compound; system; theory; remark; core-level Cu 2p3/2 binding energy (from the Fermi level, calibrated to one measured line) [eV]; core-level Cu 2p3/2 binding-energy shift (relative to the substrate's own line) [eV]
adsorbate-free Cu(111); "surface Cu atom (bonded to 9 Cu, and to Cl and Mo of the adsorbate; 0.1 Å above the adsorbate-free surface's top heavy atom) beside intact adsorbed MoO2Cl2, adsorbate coverage of 1.14 per nm²"; PBEsol ΔSCF on r2SCAN+rVV10 geometries; "its lab check passed, but had no case like this; partly dissociated, with a bond stretched by over 18%; at best metastable, as a reacted form is lower"; 932.59; -0.22